| Crystal | Method | Work of separation [J m-2] | Shortest interfacial contact distance [Å] | Potential step due to the interface dipole [eV] |
|---|---|---|---|---|
| cubic rubidium selenide (111) on top of PbFCl-type lanthanum fluorosulfide (001) | r2SCAN+rVV10 | 0.21 | 3.37 | -1.42 |